Computed values

formula; method; remark; reactant Cr-P distance to the leaving group [angstrom]; summed Wiberg-Mayer bond order to the departing ligand; relaxed force constant of the bond that breaks [N/m]; net Bader charge on the leaving group in the reactant [e]; ΔE_elec for dissociation into unrelaxed fragments [kJ mol⁻¹]
gas-phase reaction Cr(PF3)3 → Cr(PF3)2 + PF3; PBE0-D3(BJ); a ground state's spin is unsure; 2.303; 0.64; 121; -0.19; 125
the gas-phase reaction Cr(PF3)6 → Cr(PF3)5 + PF3; PBE0-D3(BJ); -; 2.191; 0.72; 201; -0.09; 225